Simulation summary

Calculations on a single Br atom inserted into amorphous TaN (in one cell, at the highest saddle of the easiest endless path, with nearby atoms Ta 2.48, N 2.55, Ta 2.56, Ta 2.68, Ta 2.77, Ta 2.79, Ta 2.79, Ta 3.07 Å away, without zero-point energy) with RPBE on rescaled r2SCAN geometries (remark: not checked against measurements; a cell of the glass isn't fully settled; the settled glass's own saddles weren't calculated, which makes the barrier unsure; for H in metallic glasses such barriers are mostly above the measured ones; a learned potential made the glass) yield an E_a for permeation from Br2(g) per atom of 5.31 eV.
With PBEsol ΔSCF on r2SCAN+rVV10 geometries, we obtain for an N atom (bonded to H and 2 C, and to Ta of the surface) of intact adsorbed pyrrole on bare cubic TaN(100), distorted (coverage 0.65 per nm²) (remark: not checked against measurements; the thin slab distorts; the surface is metastable, as it has a lower form; the slab is probably too thin, so it may be 0.4 eV off) a core-level N 1s binding-energy shift (relative to N bonded to H and 2 C in gaseous pyrrole, after adding the adsorbate-free surface's work function) of -2.67 eV.
With r2SCAN, we obtain for an O interstitial in zirconium diboride (P6/mmm) (most favorable position, O 2-fold coordinated by B) a lowest of the three local vibrational mode energies of O (host atoms fixed) of 65 meV, an O vibrational energy ħω (middle of three modes, frozen host lattice) of 73 meV and a highest of the three localised-mode energies of oxygen (frozen host) of 115 meV.
With ωB97M-V//r2SCAN+rVV10, we obtain for SiMe3Cl adsorbed on fluorinated bixbyite Y2O3(111), with 9.3 F per nm² (coverage 0.52 per nm², reacted: split into SiC3H9 (on O) and Cl (on Y), 1 Si-Cl bond opened) (remark: not checked against measurements; one of several forms of this termination; other products may be lower) an adsorption energy with surface reaction, referenced to the gas-phase molecule (exothermic negative) of -2.03 eV.
Calculations on the reaction Ge-Ge + H2O → Ge-OH + H-Ge of one molecule with one Ge-Ge bond in amorphous phase of GeSe (representative site, bond length 2.5 Å, first shell of attacked Ge: 2 Se + 2 Ge, first shell of leaving Ge: 2 Se + 2 Ge at 92°, 99°, 144° to the bond) with r2SCAN+rVV10 (remark: not checked against measurements; a learned potential made the glass) yield a relative energy ΔE of the reactant complex (free gas + empty glass = 0) of -0.54 eV.
With HSE06 + transition-state theory with r2SCAN prefactors, we obtain for interstitial H in amorphous In-Sn-Zn oxide (In:Sn:Zn = 3:1:2) (145-atom sample no. 6) (remark: a learned potential made the glass; the activation energy is too high, to judge by measurements on In-Ga-Zn oxides) an effective activation energy of defect diffusion, charge state +1, 100 to 400 °C of 1.12 eV and a log₁₀(D₀ / cm² s⁻¹) for charge state +1, 100–400 °C of -1.2.
With HSE06 ΔSCF on r2SCAN geometries, we obtain for an O atom (neighbours In at 2.08 Å (which has 5 O), In at 2.18 Å (5 O), In at 2.27 Å (4 O), In at 2.35 Å (5 O); 2.91 Å from the defect) at an O vacancy holding two H (charge 0; as two H on metals; the missing O was bonded to 2 In and 1 Ga; nearest metals In at 1.8 Å, In at 2.1 Å, Ga at 2.9 Å, In at 3.2 Å and In at 3.5 Å) in amorphous 10:1:1 indium-gallium-zinc oxide (remark: not checked against measurements; a learned potential made the glass) a core-electron binding energy shift ΔCEBE of O 1s from the O mean in the defect-free film of 0.02 eV.
With PBEsol, we obtain for the band of the wag of CH2 bonded to C and N (mixed with the umbrella of CH3 bonded to C; 3 modes per cell) at the reacting site after the step Ge-H* + Hf(NEtMe)4 → Ge-Hf(NEtMe)3* + HNEtMe on H-saturated Ge(100)-2×1 (two H per dimer, one on each Ge) (cell covering 1.3 square nanometres) (remark: not checked against measurements; the product may have lower forms) an IR intensity per cell from the dynamic dipole normal to the surface of 4.4 km/mol.
Calculations on the etch step *TaO + *F → TaOF(g) (the Ta is an adatom, and takes F from the terrace) on Ta(110) with its terrace covered by 0.8 F per nm² (simulation cell with a 1.23 nm² cross-section parallel to the surface) with RPBE//r2SCAN+rVV10 (remark: not checked against measurements; a higher saddle may lie on the way; its electronic state is in doubt) yield an E_act of 0.21 eV.
Calculations on a C atom (in C2H5; bonded to 2 H and C, and to 2 Cu of the surface) of the adsorbed product of the step ZnEt2 → ZnEt* + Et* on clean Cu(100) (adsorption density 0.99 nm⁻²) with RPBE ΔSCF on r2SCAN+rVV10 geometries (remark: its lab check passed, but had no case like this; the product may have lower forms) yield a C 1s BE (vs. E_F, one-point calibration to experiment) of 283.49 eV.
Calculations on an extra S atom in amorphous TaN (in one cell, at the most stable site, with nearby atoms Ta 2.49, Ta 2.56, Ta 2.56, Ta 2.57, Ta 2.58, N 2.84, N 2.86, Ta 3.13 Å away, without zero-point energy) with PBEsol on rescaled r2SCAN geometries (remark: not checked against measurements; a cell of the glass isn't fully settled; a most stable site has a host atom moved to another place, and a lower one may have been missed; a learned potential made the glass) yield an absorption energy per atom at the most stable site relative to triplet-state S2 gas of -2.10 eV.
With HSE06 on r2SCAN+rVV10 geometries, we obtain for wurtzite AlN with Sc on an Al site paired with a vacant N site at the 180° domain wall on (21-30) (kinked IDB*, kink spacing 2½ cells, migrating by kink motion, charge state +1, defect at fractional coordinates (0.333, 0.667, 0) and (-0.333, 0.333, 0) of the nonpolar parent cell, one defect per 123 Å² of wall) (remark: not checked against measurements; uncorrected for its images' field, which can attract the wall) a defect-to-DW binding energy (positive means attraction) of 0.375 eV and an absolute value of the defect energy difference between the two domains of 0.000 eV.
With r2SCAN, we obtain for a Zn atom (bonded to 4 O; 2.42 Å from the defect) at interstitial H (charge -1; as H on metal; nearest metals In at 1.8 Å, In at 2.0 Å, Zn at 2.4 Å, Zn at 2.7 Å and In at 3.2 Å) in amorphous 2:1:2 indium-gallium-zinc oxide (remark: such values missed their lab check; a learned potential made the glass; usually not the lowest form at this charge) a ⁶⁷Zn quadrupole coupling constant (C_Q) of -16.4 MHz and an asymmetry η_Q of the quadrupole coupling tensor of 0.73.
With RPBE//r2SCAN+rVV10, we obtain for the reaction BCl3 → BCl2* + Cl* (dissociative adsorption) on clean Co(0001) (cell cross-section 0.84 nm² parallel to the surface) (remark: r2SCAN+rVV10 missed its lab check on barriers) a surface reaction barrier from the adsorbed reactant, E_act of 0.07 eV, an E_TS relative to separated reactants of 0.14 eV, a reverse barrier of 0.54 eV and an E_a,overall (largest energy increase from any state to a later one) of 0.14 eV.
Calculations on an O atom (in C9H21O3Ti; bonded to C and Ti; accepting an H bond from O; one of 3 alike) of the adsorbed product of the step O-H* + Ti(OiPr)4 → O-Ti(OiPr)3* + iPrOH on OH-terminated amorphous Ta2O5 (4.7 OH nm⁻²) (adsorption density 0.79 nm⁻²) with r2SCAN+rVV10 (remark: one small patch, and a learned potential made the glass; the surface is metastable, as it has a lower form; the product may have lower forms) yield a d(O–C) of 1.43 Å, a d(O–Ti) of 1.82 Å, a H···A distance as acceptor A in O–H···A of 1.93 Å and a height along the surface normal, measured from the adsorbate-free slab's topmost heavy atom of 1.0 Å.
Calculations on an ordered monolayer of the alkyne C12H5F17 (R-C≡CH → RCC* + ½ H2, R = 1H,1H,2H,2H-perfluorodecyl) on bare Rh(111) with BEEF-vdW on rev-vdW-DF2 geometries (remark: not checked against measurements; a small difference, which magnifies errors) yield a ΔE_rxn per additional molecule for a coverage change from 2.30 to 2.68 nm⁻² (exothermic if negative) of -2.9 eV and a ΔE_rxn per additional molecule for a coverage change from 2.68 to 3.22 nm⁻² (exothermic if negative) of -2.2 eV.
With HSE06 (relaxed in HSE06), we obtain for one F atom replacing one O atom in amorphous In-Ga-Zn oxide (In:Ga:Zn atomic ratio 1:3:6) (O site originally coordinated by Ga (1.83 Å) and three Zn (1.94, 1.94, 2.40 Å), E_F at the CBM, referenced to ½F2 and ½O2) (remark: a learned potential made the glass; not checked against measurements; one site in one model) an E_f (q = +1) of -0.52 eV.
Calculations on a gain peak (mostly the C-C stretch of CH3 bonded to C; the lower in wavenumber of 2 such) in the infrared difference spectrum (after less before, reacting groups only, field normal to the surface, 20 cm-1 line width) of the step O-H* + Hf(NEt2)4 → O-Hf(NEt2)3* + HNEt2 on α-cristobalite SiO2(101) with a single-silanol density of 4.9 nm⁻² (cell covering 1.6 square nanometres) with r2SCAN+rVV10 (remark: such values missed their lab check in r2SCAN+rVV10; the product may have lower forms) yield a harmonic vibrational frequency of 1025 1/cm.
With r2SCAN-D4/SMD//B3LYP-D4, we obtain for In–O bond rupture by aqueous H3PO4 attack on indium silicate modeled as the [In(OH)3–OSi(OH)3]⁻ cluster (3 additional explicit waters, etchant concentration 1 mol/L, via initial coordination of the entering group to the metal) (remark: this method missed its lab check; includes the metal's uptake of water; the metal may hold too few waters; forms with a further bridge, which can be much lower, were left out) a G(reactant complex) − G(separated reactants) at 25 °C of -74.8 kJ/mol, a Gibbs energy of the first transition state relative to the separated reactants (In-O forms and In-O breaks, 25 °C) of -53.8 kJ/mol and a free energy of the product complex with respect to the isolated reactants at 25 °C of -77.2 kJ/mol.
With binary-encounter-Bethe (BEB) theory on G0W0 levels//ωB97X-D3(BJ), we obtain for gaseous Sn(OAc) (name: (acetato)tin) (remark: not checked against measurements) a total electron ionization cross section at 8 eV of 0.379 Å², a total electron ionization cross section at 10 eV of 0.953 Å², a total electron ionization cross section at 12 eV of 1.64 Å², a total electron ionization cross section at 15 eV of 2.90 Å², a total electron ionization cross section at 20 eV of 5.42 Å² and a total electron ionization cross section at 30 eV of 8.91 Å².
With r2SCAN+rVV10, we obtain for O3 adsorbed on bare IrO2(110) (coverage 0.83 per nm², intact) (remark: the thin slab distorts) a q_ads (Bader, net) of -0.67 e and a work function shift upon adsorption of 0.41 eV.
With HSE06 + transition-state theory with r2SCAN prefactors, we obtain for an O vacancy in amorphous In-Ga oxide (In:Ga = 1:2) (180-atom sample no. 4) (remark: a learned potential made the glass; not checked against measurements; corrected for the glass's own relaxation) a lg(D / cm² s⁻¹) at 100 °C for q = +2 of -20.2, a lg(D / cm² s⁻¹) at 200 °C for q = +2 of -16.0, a lg(D / cm² s⁻¹) at 300 °C for q = +2 of -13.4 and a lg(D / cm² s⁻¹) at 400 °C for q = +2 of -11.5.
Calculations on Al on Si's site next to interstitial H in 4H-SiC (P63mc) (on the quasi-cubic site of Si, net spin 1 μB at charge -1 and 0 μB at charge -2) with r2SCAN (remark: one charge is never the lowest (negative U); the pair isn't bound at some charges) yield a ΔQ (-1/-2) of 1.07 amu^½ Å and a maximum displacement of any atom between the q = -1 and q = -2 geometries of 0.22 Å.
With PBEsol on HSE06 geometries, we obtain for a substitutional Au impurity next to a substitutional S impurity in diamond cubic silicon (Fd-3m) (charge +1, spin 1, about C3v symmetry, nucleus: Si with 3 Si at 2.33 to 2.34 Å and 1 Au at 2.40 Å, 2.4 Å from the atom with the most spin, mean of 3 alike) (remark: the ground state is unsure; the isotropic part lacks core polarization) a ²⁹Si a_iso of -36.9 MHz and an A_dip(²⁹Si) (A∥ = A_iso + 2A_dip) of -11.8 MHz.